Calculated properties

1. BiMg4Sn2 (space group P2_1/m, #11): DFT (r2SCAN) heat of formation -0.09 eV/atom
2. β-NaSn: DFT (r2SCAN) ab-plane effective electron mass 0.43 mₑ, electron mass parallel to the c-axis 0.98 mₑ
3. Ca2Pd3Si5 (space group Ibam): DFT (r2SCAN) (remark: metallic, and in good metals electrons carry most of the heat) ratio of bulk modulus to shear modulus 2.52, longitudinal wave speed cL 5.77 km s⁻¹, vt 2.94 km s⁻¹, average sound velocity 3.29 km s⁻¹, θ_Debye 380 K, κ_min 0.97 W/(m K)
4. Hf2Rh3Sn (space group P-3m1): DFT (r2SCAN) interband ε2 at 0.5 eV 59, interband ε2 at 0.75 eV 38, interband ε2 at 1 eV 16, interband ε2 at 1.25 eV 15, interband ε2 at 1.5 eV 14, interband ε2 at 2 eV 14
5. CoSnO3 (cobalt metastannate) (space group R3c, #161): r²SCAN+U shifted to the HSE06 gap long-wavelength index of refraction 2.04, high-frequency dielectric constant ε∞ 4.15, RI at 589 nm 2.10, optical anisotropy Δn in the long-wavelength limit 0.052, optical birefringence at 589 nm 0.063, energy at which direct absorption first reaches 1 per micrometre 3.15 eV
6. CuAuIn2Se4 (space group I-42m): r²SCAN+rVV10 opaque-surface solar absorptance α_sol 71 %, visible transmittance T_vis at a film thickness of 10 nm 60 %, spectral width of the indefinite-permittivity range 0.00 eV, mean imaginary part of the interband dielectric function from 800 to 2500 nm 4.5
7. Hf3Mo2Pd (space group Cmmm): DFT (r2SCAN) magnitude of the Pd quadrupole coupling constant 160 MHz, highest Pd NQR frequency 47.5 MHz
8. BaNbF6 (space group R-3m): DFT (r2SCAN) average partial charge on barium by Bader partitioning 1.79 e, average partial charge on niobium by Bader partitioning 2.75 e, average partial charge on fluorine by Bader partitioning -0.76 e
9. Cl11KNb2 (space group P-1, #2): hybrid DFT (HSE06) computed smallest valence-to-conduction band separation at the same k-point 3.18 eV, computed fundamental gap including spin–orbit effects 3.17 eV
10. CoSbY2 (space group P2_1/m, #11): DFT (r2SCAN) volume 24.4 A^3/atom
11. Au3InSn (space group Pmmn, #59): DFT (r2SCAN) volume 21.3 A^3/atom
12. CaGaHSn (space group P3m1, #156): DFT (r2SCAN) ab-plane effective electron mass 0.32 mₑ, electron mass parallel to the c-axis 0.25 mₑ
13. AlNbPd2 (space group P4/mmm, #123): DFT (r2SCAN) compression modulus 191 GPa
14. GaSn5 (space group Cmmm, #65): DFT (r2SCAN) reflectance trough wavelength 740 nm, reflectivity at the bottom of the spectral dip 80 %
15. Ho2Ni2Sn (space group P4/mbm, #127): DFT (r2SCAN) volume-normalized absorption cross section of a small nanosphere in water (400–700 nm) 16 μm²/μm³, volume-normalized absorption cross section of a small nanosphere in water (700–1350 nm) 5.2 μm²/μm³
16. Ca2Mg3Ag2 (space group C2/m): DFT (r2SCAN) (remark: metallic, and in good metals electrons carry most of the heat) ratio of bulk modulus to shear modulus 1.96, longitudinal wave speed cL 4.39 km s⁻¹, vt 2.42 km s⁻¹, average sound velocity 2.70 km s⁻¹, θ_Debye 276 K, κ_min 0.61 W/(m K)